First-principles data

| Crystal | Symmetry | System | Method | Result |
|---|---|---|---|---|
| Ag2Al2La | I4/mmm, No. 139 | - | vdW-DF3-opt2 | lowest optical phonon at the zone centre (negative if imaginary) 57.52 cm⁻¹ |
| wurtzite AsIn | P63mc, No. 186 | [11-20] axis strained uniaxially by -1% | GFN1-xTB (tight binding) | lowest optical phonon at the zone centre (negative if imaginary) 12.15 cm⁻¹ |
| CaCdF4 | I41/amd | - | DFT-PBEsol | lowest optical phonon at the zone centre (negative if imaginary) 77.19 cm⁻¹; mean electronic relative permittivity 2.587; long-wavelength refractive index (mean over directions) 1.609; birefringence (extraordinary less ordinary index) 0.002 |
| InAu2Sb | R-3m | +2.4% uniaxial strain along [1-100] | PET-OMat-S (machine-learned potential) | lowest optical phonon at the zone centre (negative if imaginary) 69.83 cm⁻¹ |